DFT results

formula; case; functional; remark; core-level O 1s binding-energy shift (relative to its element's mean in the defect-free film) [eV]
a-InGaZnO4; "O atom (neighbours Ga at 1.92 Å (which has 4 O), Ga at 2.12 Å (5 O), In at 2.16 Å (5 O), In at 2.22 Å (5 O); 3.6 Å from the defect) at interstitial H (charge -1; as H on metal; nearest metals Zn at 1.7 Å, In at 1.9 Å, Zn at 2.6 Å, Zn at 3.4 Å and Ga at 3.4 Å)"; r2SCAN ΔSCF; "not checked against measurements; a learned potential made the glass; usually not the lowest form at this charge; without the cell's charged background, about 0.2 eV higher per unit of positive charge"; 0.72